compound	case	functional	remark	result
bare TiN(100) surface	reaction MoOCl4 → MoOCl3* + Cl* at a full inhibitor layer of pyridine (bound by pyridine → C5H4N* + ½ H2; 4.5 per nm²), lateral cell area: 1.78 nm²	r2SCAN+rVV10	its electronic state is in doubt	Bader charge of the reacting Ti atom at the transition state 1.94 e; Bader charge of the reacting Mo atom at the transition state 2.08 e; Bader charge of the reacting Cl atom at the transition state -0.72 e
amorphous TiO2 film surface with an areal OH density of 4.1/nm²	reaction [C2H3O2]* + MoCl5 → Cl* + [C2H3O2]MoCl4* at a full inhibitor layer of acetic acid (bound by AcOH + OH* → C2H3O2* + H2O; 4.1 per nm²), less one molecule per cell,, lateral cell area: 1.46 nm²	r2SCAN+rVV10	an unconfirmed saddle; one patch of a glass that a learned potential made; other bonds change too	Bader charge of the reacting Ti atom at the transition state 2.28 e; Bader charge of the reacting O atom at the transition state -1.28 e; Bader charge of the reacting Mo atom at the transition state 2.23 e; Bader charge of the reacting Cl atom at the transition state -0.56 e
clean C54-TiSi2(001)	reaction aniline → NHPh* + H* (by N-H scission, with further changes of bonds), lateral cell area: 1.57 nm²	r2SCAN+rVV10	other bonds change too; the slab has a lower form	Bader charge of the reacting Ti atom at the transition state 1.39 e; Bader charge of the reacting N atom at the transition state -1.20 e; Bader charge of the reacting H atom at the transition state -0.07 e